DFT (PBEsol) gives YCsS2 (space group P63/mmc) (remark: doubtful) a cell length c of 15.82 angstrom.

hybrid DFT (HSE06) gives stannite HgCu2SiTe4 (-2% uniaxial strain along [100]) a cell length c of 12.01 angstrom, a ρ of 6.411 g/cm3, an average nearest-neighbour interatomic distance of 2.587 angstrom, a minimum first-shell coordination distance d_min of Cu of 2.586 angstrom, a d_max from Cu to its first coordination shell of 2.589 angstrom and an average lateral strain of 0.739 %. Experiment gives unstrained HgCu2SiTe4 (stannite, I-42m) a = 6.092, c = 11.831 Å (300 K). Experiment gives unstrained HgCu2SiTe4 (tetragonal, I-42m) a density of 6.5416 g/cm³ (calculated from X-ray cell).

HSE06+D3 gives LuHI2 (space group P63/mmc) (+1.6% uniaxial strain along [11-20]) (remark: doubtful: the cell may not be fully relaxed) a cell length c of 15.78 angstrom, a ρ of 6.736 g/cm3 and an average lateral strain of -0.118 %.

DFT (r2SCAN) gives NbRbCs2OF5 (space group I4mm) (+1% biaxial strain in the (100) plane) a cell length c of 9.444 angstrom, a ρ of 4.385 g/cm3, an average nearest-neighbour interatomic distance of 2.313 angstrom, a minimum first-shell coordination distance d_min of O of 1.783 angstrom, a d_max from O to its first coordination shell of 1.783 angstrom and an out-of-plane strain ε⊥ for the (100) orientation of -0.970 %.